First-principles data

r2SCAN+U gives Na3Mg2Mo3O8 in I2_13 a net magnetisation per magnetic atom with non-collinear spins allowed of 0.00 μB.
r²SCAN gives the (20-21) surface of C14 TaFe2 a specific surface energy of 2.91 J m⁻².
r²SCAN predicts that the (112) surface of Cd2(SeO3)(SeO4) in Cm has a specific surface energy of 0.39 J m⁻².
r²SCAN predicts that La3Au5Si2 in P4/mmm (remark: the magnetic order is undecided) has a net magnetic moment μ of 0.11 μB per atom.
r²SCAN gives YTiN in Cmcm a formation energy per atom of -1.20 eV atom⁻¹.
r²SCAN gives Li3NbO3 in Pmn2_1 a mean atomic volume of 9.6 Å³ per atom.
r²SCAN predicts that Ba4Mn2TiSnO11 in P4_2/mmc has a maximal altermagnetic spin-splitting energy of 0.73 eV, an average altermagnetic spin splitting of 0.302 eV and an altermagnetic (AM) stabilisation energy ΔE = min(E_non-AM) − min(E_AM) of 6.7 meV per magnetic atom.
r2SCAN+DMFT at 600 K with a fixed double counting, paramagnetic gives TiMnH in P4/nmm (double counting: fixed, bands: r2scan, kelvin: 600) a gap in the paramagnetic DMFT spectral function of 0.0 eV, a max. long-lived local moment m_z (DMFT, PM phase) of 1.76 μB and a largest instantaneous local magnetic moment along one axis from DMFT of 2.65 μB.
a learned potential, on a structure that the potential relaxed and DFT didn't gives Li3C2I in P4/mmm a volume after relaxation with a machine-learning interatomic potential instead of DFT of 17.69 Å³ per atom, a MLFF formation energy E_form of the MLFF-optimised structure without DFT re-optimisation of -0.463 eV atom⁻¹ and a MLP-predicted formation energy with respect to competing phases for a structure relaxed by the MLP only, without DFT of 102 meV/atom.
r2SCAN+rVV10 predicts that Pd3Bi in Pm-3m has a mean atomic volume of 17.0 Å³ per atom.
r2SCAN+U predicts that FeOF in Pnma has a modulus of rigidity of 39 GPa and an elastic modulus of 103 GPa.
r²SCAN predicts that FeHgSn2 in Aea2 has a D_calc of 8.78 g/cm^3, a decomposition energy (negative if stable) of 189 meV/atom, a cohesive energy (E_coh) of 2.72 eV atom⁻¹ and a density of states at the Fermi energy of 0.49 per eV per atom.